Computed values

FePtRh₂ (space group I-4m2), (100) surface, 7.6 Å film
functional: r2SCAN
DOS within ~0.2 eV of EF: 1.069 states/eV per atom
spin polarization near EF: -5.79 %
largest single-site spin moment (m_max): 3.418 Bohr magnetons

Sr2CoCuP2 (space group P-6m2), (11-20) surface, 5.9 Å film
functional: HSE06
theoretical band gap Eg: 0.9 eV